formula	symmetry	system	theory	ionization potential [eV]
KYC4	C2/m	(010) surface, 3.9 Å film	LDA	6.16